Calculated properties

Q: What does transition-state theory on rev-vdW-DF2//r2SCAN+rVV10 give for H2O adsorbed on a full inhibitor layer of hexamethyldisilazane (bound by SiMe3(NHSiMe3) → Si2C6H18N* + ½ H2; 1.9 per nm²) on pristine Ru(0001) (1.57 nm² cell) (remark: r2SCAN+rVV10 missed its lab check on layers' densities and losses)?
A: The log10 of the rate coefficient for molecular desorption in s⁻¹ at 150 °C is 12.3.

Q: What does HSE06 give for oxygen vacancy in amorphous In–Zn–O (In:Zn = 1:2) (mean over sites, Fermi level at the conduction band minimum, against ½O2) (remark: a learned potential made the glass; not checked against measurements; some of its traps are shallow in r2SCAN, and may ionise in a larger cell)?
A: The defect formation energy E^f[X^q] for q = 0 is 3.15 eV.